Simulation summary

compound & system & functional & remark & result \\
\hline
bare AlN(10-10) & ordered monolayer of the carboxylic acid C3H6O2 (R-COOH → RCOO* + H*, R = ethyl, H* on a surface anion), 3.24 molecules per nm², 1 per cell & optB88-vdW on rev-vdW-DF2 geometries & this kind of calculation missed its lab check; such changes were mostly too negative & vacuum level shift ΔE$_{vac}$ on coating, excluding band bending -1.87 eV \\
Ti(0001) (clean surface) & ordered monolayer of the phosphonic acid C8H19O3P (R-PO(OH)2 → RPO3H* + ½ H2, R = octyl), 4.49 molecules per nm², 1 per cell & BEEF-vdW on rev-vdW-DF2 geometries & this kind of calculation missed its lab check; r2SCAN+rVV10's magnetism here may be an artefact; such changes were mostly too negative; without spin, though the layer may be magnetic & WF shift vs. uncoated substrate -2.05 eV \\
Rh(111) (clean surface) & ordered monolayer of the alcohol C12H26O (R-OH → RO* + ½ H2, R = dodecyl), 4.6 molecules per nm², 2 per cell & optB88-vdW on rev-vdW-DF2 geometries & this kind of calculation missed its lab check; such changes were mostly too negative; noisy by about 0.05 eV & WF shift vs. uncoated substrate -1.80 eV \\
Ru(0001) (clean surface) & ordered monolayer of the amine C18H39N (R-NH2 → RNH2*, R = octadecyl), 5.29 molecules per nm², 1 per cell & BEEF-vdW on rev-vdW-DF2 geometries & this kind of calculation missed its lab check; such changes were mostly too negative & WF shift vs. uncoated substrate -3.12 eV \\
Cu(100) (clean surface) & ordered monolayer of the thiol C7H8S (R-SH → RS* + ½ H2, R = benzyl), 5.26 molecules per nm², 2 per cell & optB88-vdW on rev-vdW-DF2 geometries & this kind of calculation missed its lab check; without the metal adatoms that real thiolates bind; such changes were mostly too negative; noisy by about 0.05 eV & WF shift vs. uncoated substrate -1.19 eV \\
clean (100) facet of TiN & ordered monolayer of the sulfonic acid C6H6O3S (R-SO3H → RSO3* + ½ H2, R = phenyl), 3.2 molecules per nm², 2 per cell & optB88-vdW on rev-vdW-DF2 geometries & this kind of calculation missed its lab check; such changes were mostly too negative; noisy by about 0.05 eV & WF shift vs. uncoated substrate 0.53 eV \\
clean (110) facet of NiAl & ordered monolayer of the phosphonic acid C4H11O3P (R-PO(OH)2 → RPO3H* + ½ H2, R = butyl), 3.46 molecules per nm², 2 per cell & BEEF-vdW on rev-vdW-DF2 geometries & this kind of calculation missed its lab check; such changes were mostly too negative & WF shift vs. uncoated substrate -1.66 eV \\
hydroxylated monoclinic HfO$_{2}$ (-111) carrying terminal OH at 2.3 nm⁻² and bridging OH at 2.3 nm⁻² & ordered monolayer of the aminosilane C22H49NSi (O-H* + R-SiMe2(NMe2) → O-SiMe2R* + HNMe2, R = octadecyl), 2.29 molecules per nm², 1 per cell & r²SCAN+rVV10 on rev-vdW-DF2 geometries & this kind of calculation missed its lab check; such changes were mostly too negative & vacuum level shift ΔE$_{vac}$ on coating, excluding band bending -0.35 eV \\
clean (100) facet of MgO & ordered monolayer of C6H6O (R-OH → RO* + H*, R = phenyl, H* on a surface anion), 3.79 molecules per nm², 2 per cell & r²SCAN+rVV10 on rev-vdW-DF2 geometries & this kind of calculation missed its lab check; such changes were mostly too negative; protons moved, so the layer isn't quite the equation's product & vacuum level shift ΔE$_{vac}$ on coating, excluding band bending 0.75 eV \\
Al(111) (clean surface) & ordered monolayer of the phosphonic acid C12H27O3P (R-PO(OH)2 → RPO3* + H2, R = dodecyl), 3.63 molecules per nm², 1 per cell & BEEF-vdW on rev-vdW-DF2 geometries & this kind of calculation missed its lab check; such changes were mostly too negative; a thicker slab binds a little more weakly & WF shift vs. uncoated substrate -1.04 eV \\
bare WC(0001), ending in W & ordered monolayer of the amine C12H27N (R-NH2 → RNH2*, R = dodecyl), 3.9 molecules per nm², 2 per cell & r²SCAN+rVV10 on rev-vdW-DF2 geometries & this kind of calculation missed its lab check; such changes were mostly too negative & WF shift vs. uncoated substrate -2.73 eV \\
bare TiO$_{2}$(110) in the rutile structure & ordered monolayer of the carboxylic acid C12H22O2 (R-COOH → RCOO* + H*, R = undec-10-enyl, H* on a surface anion), 5.23 molecules per nm², 2 per cell & BEEF-vdW on rev-vdW-DF2 geometries & this kind of calculation missed its lab check; sensitive to the slab's thickness; such changes were mostly too negative; not every molecule is bonded to the surface; protons moved, so the layer isn't quite the equation's product & vacuum level shift ΔE$_{vac}$ on coating, excluding band bending -1.48 eV \\